First-principles data

crystal	space group	method	states at the Fermi level [per eV per atom]
Hf2 Nb1 Ni1	P4/mmm	DFT-r2SCAN	0.90
Al1 Pd12 Zr3	P4/mmm	DFT-r2SCAN	0.12
Al1 Y3	P6_3/mmc	DFT-r2SCAN	0.92
Zr2Bi	C2/m	DFT-r2SCAN	0.46